{"compound": "a-Al₂O₃ between two TaN(001) contacts (4.8 extra O/nm²)", "system": "N atom (bonded to 4 Ta at 2.03 to 2.38 Å and 1 La at 2.51 Å; bonded to the added La; in the electrode's outer plane) at La on Ta's site (0.8 Å outside the electrode's outer plane) in a stack", "method": "LAK ΔSCF on r2SCAN geometries", "remark": "atoms' shifts narrowly missed their lab check; one small model of the interface; the stack has a lower, rebuilt form; includes a wider rearrangement of the stack; atoms move off their sites", "N 1s core-electron binding energy (CEBE) from the Fermi level, with one-line calibration to experiment [eV]": 396.89, "N 1s core-level shift (CLS) referenced to the mean binding energy within the electrode in the absence of the defect [eV]": -1.21}
{"compound": "hydroxylated monoclinic HfO₂(001) surface (7.6 bridging OH/nm²)", "system": "N atom (in C7H11HfN; bonded to 2 C and Hf, and to Hf of the surface) of the adsorbed product of the step O-H* + O-Hf(C5H5)(NMe2)2* → (O)2Hf(C5H5)(NMe2)* + HNMe2 (earlier: HfCp(NMe2)3 binds at O-H and loses NMe2 as HNMe2), surface coverage 0.95 nm⁻²", "method": "PBEsol ΔSCF on r2SCAN+rVV10 geometries", "remark": "its lab check passed, but had no case like this; the product may have lower forms", "N 1s BE (vs. E_vac of the adsorbate-free surface, one-point calibration to experiment) [eV]": 403.11}